Simulation summary

Task: estimate the DFT-r2SCAN result for monoclinic NaPb2IO6 (P2_1/c).
Answer: G-modulus 27.7 GPa and E 73 GPa

Task: estimate the r2SCAN+U result for tetragonal Pb2ZrVO6 (I4mm).
Answer: G-modulus 43 GPa

Q: What does DFT-r2SCAN give for hexagonal ZrBeSi (P-6m2)?
A: The G-modulus is 122.7 GPa and the E is 286 GPa.

Q: What does DFT-r2SCAN give for orthorhombic TiCrBN (Cmcm)?
A: The G-modulus is 227 GPa and the E is 546 GPa.